DFT results

Within DFT-r2SCAN, K₂PtBr₄ in P4/mmm (remark: doubtful) is found to have a hole conductivity effective mass (directional harmonic mean) of 3.641 m₀.

Within PET-OMat-S (machine-learned potential), ScGaN₂ in R3̄m is found to have a formation energy of -0.98 eV/atom.

TaWMoN₃ in P3m1 was studied in DFT-r2SCAN, where its N(E) within ~0.2 eV of EF equals 0.447 states/eV per atom, its isotropic shear modulus μ (Hill approximation) equals 181.7 GPa, its modulus of elasticity (Hill average) equals 468.5 GPa, its C11 equals 654.5 GPa, its C12 equals 180.6 GPa and its C13 equals 237.2 GPa.

Within DFT-PBEsol, GaAl₂NP₂ in P3m1 (-2.25% biaxial strain in the (0001) plane, other dimensions held) is found to have a strain energy per atom of 13.42 meV atom⁻¹ and an average in-plane normal stress (+ tensile, − compressive) of -5.862 GPa.